Crystal, Case, Functional, Remark, Result
clean Co(0001), "reaction Ru(EtCp)2 → C14H17Ru* + H* (by C-H scission; Ru(EtCp)2 = bis(ethylcyclopentadienyl)ruthenium) at a full inhibitor layer of butanethiol (bound by BuSH → C4H9S* + ½ H2; 6.1 per nm²), lateral cell area: 1.47 nm²", rev-vdW-DF2//r2SCAN+rVV10, "not checked against measurements; a surface atom is drawn up, over an unknown barrier; from a constrained structure, not a true saddle", "transition-state energy (relative to the separated reactants) 4.75 eV; activation barrier (from the adsorbed state) 5.20 eV; shift of the transition-state energy by the inhibitor (inhibited less uninhibited surface, each at its best site) 5.13 eV"
Si–C bond cleavage in the SiC or SiCO cluster model Si(CH2SiH3)(OH)2-CH2SiH3 by OH⁻ in aqueous solution, "1 M etchant, 3 more waters treated explicitly, associative channel", DLPNO-CCSD(T)/CBS//B3LYP-D4 plus ωB97M-V/SMD solvation, this method missed its lab check; the change with temperature is unreliable, "log10 of the Eyring rate per bond in s⁻¹ (80 °C, 1 mol/L of etchant) -4.2"